Calculated properties

Within DFT (r2SCAN), Ta4GaP (space group P4/mcc) is found to have an elastic constant C11 of 358 GPa, an elastic constant C12 of 155 GPa, an elastic constant C13 of 155 GPa, an elastic constant C33 of 318 GPa, an elastic constant C44 of 114 GPa and an elastic constant C66 of 128 GPa.
Within DFT (r2SCAN), Hf3Nb3Al2 (space group Pmmm) is found to have an elastic constant C44 of 73.0 GPa, an elastic constant C55 of 100 GPa and an elastic constant C66 of 60.2 GPa.
Within DFT (r2SCAN), Ti5NbC5 (space group C2/m) is found to have an elastic constant C44 of 149 GPa, an elastic constant C55 of 169 GPa, an elastic constant C66 of 153 GPa, an elastic constant C15 of -8.7 GPa, an elastic constant C25 of 2.3 GPa and an elastic constant C35 of 7.1 GPa.
Cr(BF4)F (space group C2/c) was studied in r2SCAN+U, where its elastic constant C11 equals 21.0 GPa, its elastic constant C12 equals 8.7 GPa, its elastic constant C13 equals 14.3 GPa, its elastic constant C22 equals 12.8 GPa, its elastic constant C23 equals 3.1 GPa and its elastic constant C33 equals 57.9 GPa.
ScMoB3 (space group Cmcm) was studied in DFT (r2SCAN), where its elastic constant C44 equals 234 GPa, its elastic constant C55 equals 243 GPa and its elastic constant C66 equals 243 GPa.
Within DFT (r2SCAN), MgCoIn (space group Pmmm) is found to have an elastic constant C11 of 168 GPa, an elastic constant C12 of 59.5 GPa, an elastic constant C13 of 15.8 GPa, an elastic constant C22 of 177 GPa, an elastic constant C23 of 25.9 GPa and an elastic constant C33 of 123 GPa.
La4BiPS2 (space group P2/m) was studied in r2SCAN+rVV10, where its elastic constant C46 equals 23.3 GPa.
Mg2PdGa3 (space group Pmm2) was studied in DFT (r2SCAN), where its elastic constant C11 equals 73.4 GPa, its elastic constant C12 equals 58.0 GPa, its elastic constant C13 equals 20.2 GPa, its elastic constant C22 equals 131 GPa, its elastic constant C23 equals 85.9 GPa and its elastic constant C33 equals 170 GPa.
Ca2FeIr4Ge3 (space group P-4m2) was studied in DFT (r2SCAN), where its elastic constant C11 equals 224 GPa, its elastic constant C12 equals 96.5 GPa, its elastic constant C13 equals 123 GPa, its elastic constant C33 equals 218 GPa, its elastic constant C44 equals 50.3 GPa and its elastic constant C66 equals 69.3 GPa.
Within DFT (r2SCAN), AgAu3Sn3 (space group R-3) is found to have an elastic constant C11 of 95.7 GPa, an elastic constant C12 of 67.9 GPa, an elastic constant C13 of 40.1 GPa, an elastic constant C33 of 102 GPa, an elastic constant C44 of 8.6 GPa and an elastic constant C14 of -0.3 GPa.
Within DFT (r2SCAN), Y3Au4Zn2 (space group Amm2) is found to have an elastic constant C44 of 32.6 GPa, an elastic constant C55 of 37.5 GPa and an elastic constant C66 of 39.2 GPa.
β-lead tellurite was studied in DFT (r2SCAN), where its elastic constant C16 equals -7.1 GPa.
Nb2Mn3Ga (space group C2) was studied in DFT (r2SCAN), where its elastic constant C46 equals -3.7 GPa.
VPd2 (space group Immm) was studied in DFT (r2SCAN), where its elastic constant C11 equals 302 GPa, its elastic constant C12 equals 132 GPa, its elastic constant C13 equals 76.9 GPa, its elastic constant C22 equals 255 GPa, its elastic constant C23 equals 170 GPa and its elastic constant C33 equals 296 GPa.
Within r2SCAN+rVV10, Tb6IrBr10 (space group P-1) is found to have an elastic constant C24 of 0.9 GPa, an elastic constant C25 of -1.0 GPa, an elastic constant C26 of -7.9 GPa, an elastic constant C34 of -10.2 GPa, an elastic constant C35 of -6.4 GPa and an elastic constant C36 of 1.1 GPa.
Within DFT (r2SCAN), LaRhSb (space group Pnma) is found to have an elastic constant C11 of 134 GPa, an elastic constant C12 of 63.5 GPa, an elastic constant C13 of 68.4 GPa, an elastic constant C22 of 158 GPa, an elastic constant C23 of 99.7 GPa and an elastic constant C33 of 139 GPa.
Pd2PtSb4 (space group C2/m) was studied in DFT (r2SCAN), where its elastic constant C11 equals 168 GPa, its elastic constant C12 equals 74.4 GPa, its elastic constant C13 equals 52.8 GPa, its elastic constant C22 equals 154 GPa, its elastic constant C23 equals 83.8 GPa and its elastic constant C33 equals 149 GPa.
MgZnGe (space group Pnma) was studied in DFT (r2SCAN), where its elastic constant C11 equals 129 GPa, its elastic constant C12 equals 27.8 GPa, its elastic constant C13 equals 44.4 GPa, its elastic constant C22 equals 140 GPa, its elastic constant C23 equals 52.0 GPa and its elastic constant C33 equals 130 GPa.
Tm2Ni3Si5 (space group Ibam) was studied in DFT (r2SCAN), where its elastic constant C11 equals 240 GPa, its elastic constant C12 equals 120 GPa, its elastic constant C13 equals 102 GPa, its elastic constant C22 equals 244 GPa, its elastic constant C23 equals 94.2 GPa and its elastic constant C33 equals 230 GPa.
Na2NiSi4O10 (space group P-1) was studied in r2SCAN+U, where its elastic constant C11 equals 175 GPa, its elastic constant C12 equals 30.8 GPa, its elastic constant C13 equals 34.3 GPa, its elastic constant C22 equals 62.7 GPa, its elastic constant C23 equals 38.5 GPa and its elastic constant C33 equals 178 GPa.
RbAlP2S7 (space group C2) was studied in r2SCAN+rVV10, where its elastic constant C11 equals 90.4 GPa, its elastic constant C12 equals 18.4 GPa, its elastic constant C13 equals 10.2 GPa, its elastic constant C22 equals 62.4 GPa, its elastic constant C23 equals 7.9 GPa and its elastic constant C33 equals 28.7 GPa.
BaY2NiO5 (space group Immm) was studied in r2SCAN+U, where its elastic constant C11 equals 288 GPa, its elastic constant C12 equals 54.0 GPa, its elastic constant C13 equals 115 GPa, its elastic constant C22 equals 281 GPa, its elastic constant C23 equals 69.9 GPa and its elastic constant C33 equals 251 GPa.
Within r2SCAN+rVV10, Hg2GeTe4 (space group I-4) is found to have an elastic constant C11 of 49.5 GPa, an elastic constant C12 of 31.4 GPa, an elastic constant C13 of 24.3 GPa, an elastic constant C33 of 41.7 GPa, an elastic constant C44 of 19.8 GPa and an elastic constant C66 of 28.7 GPa.
Within r2SCAN+U, Fe2V3Sb(PO4)6 (space group P1) is found to have an elastic constant C24 of -1.3 GPa, an elastic constant C25 of 12.9 GPa, an elastic constant C26 of 1.5 GPa, an elastic constant C34 of 2.1 GPa, an elastic constant C35 of 11.9 GPa and an elastic constant C36 of -2.5 GPa.